DFT results

compound & system & theory & remark & result \\
\hline
freestanding (110)-oriented rutile TiO$_{2}$ (P42/mnm) film 6 cation layers thick & 2×1 cell, bare, doped with 1 La for Ti and 1 F for O per 38 Å² cell, dopants in the middle layers & one-shot HSE06 on r²SCAN+rVV10 orbitals and geometries & not checked against measurements & solution energy (taking up hexagonal La2O3 and HF and giving off rutile TiO2 and H2O) 1.064 eV per La \\
free-standing (111) slab of polar orthorhombic (Pca21) Hf$_{0.5}$Zr$_{0.5}$O$_{2}$ with 6 cation layers & polar axis c, Hf and Zr in alternate planes, 1×2 cell, with 2 × (OH⁻ added on the positive face and H⁺ added on the negative face), doped with 2 La for Hf and 1 O vacancy per 91 Å² cell, dopants in the middle layers & r²SCAN+rVV10 & not checked against measurements & solution energy (hexagonal La$_{2}$O$_{3}$ consumed, monoclinic HfO$_{2}$ formed) 0.807 eV per La \\